Simulation summary

bond scission SiH$_{4}$* → SiH$_{3}$* + H* on Ru/Si-terminated CsCl-structure RuSi(110) bearing 2.1 coadsorbed trimethylenemethane per nm², 0.97 nm² cell, tmm: trimethylenemethane
functional: RPBE//rev-vdW-DF2
remark: not checked against measurements; it may split as it lands
surface reaction energy ΔE, each adsorbate in its own cell: -0.12 eV